At the PBEsol level, TaNbCN [R3m, #160] shows a density of states N(E) averaged over approximately E$_{F}$ ± 0.4 eV of 0.310 states/eV per atom.
At the PBE level, the (10-10) surface of HfSi [P63/mmc] (6.5 Å film) shows a density of states N(E) averaged over approximately E$_{F}$ ± 0.2 eV of 0.324 states/eV per atom.